F/a-Al2O3 at 7.2 F atoms nm⁻², Al atom (bonded to 2 C, and to F of the surface) of intact adsorbed AlEt3, at a coverage of 0.90/nm² by r²SCAN ΔSCF on r²SCAN+rVV10 geometries (remark: its lab check passed, but had no case like this; one small patch, and a learned potential made the glass; the surface is metastable, as it has a lower form; partly dissociated, with a bond stretched by over 18%; its calibration, in a metal, may not carry over; a bond of the surface opens) → core-level Al 2p3/2 binding energy (from the vacuum level of the adsorbate-free surface, calibrated to one measured line) 80.36 eV